DFT results

Q: What does r2SCAN+rVV10 give for a surface O atom (bonded to 2 Ta, and to Al of the adsorbate; 1.9 Å below the adsorbate-free surface's top heavy atom) beside the adsorbed product of the step O-H* + AlCl3 → O-AlCl2* + HCl on amorphous Ta2O5 with 4.7 OH per nm² (coverage 0.79 per nm²) (remark: one small patch, and a learned potential made the glass; the surface is metastable, as it has a lower form; the product may have lower forms)?
A: The shortest bond length O-Ta is 2.01 Å, the longest bond length O-Ta is 2.02 Å and the bond length O-Al (to the adsorbate) is 1.90 Å.